[LAK on r2SCAN geometries] underdense amorphous InGaZnO₄ of density 5.53 g/cm³, In atom (bonded to 6 O; 3.81 Å from the defect) at an O vacancy holding one H (charge +1; as H on metal; the missing O was bonded to 4 In; nearest metals In at 2.2 Å, In at 2.3 Å, In at 2.5 Å, In at 2.5 Å and Ga at 3.5 Å) (remark: such values missed their lab check, which had only other elements; a learned potential made the glass): ¹¹⁵In NQCC (C_Q) = 137 MHz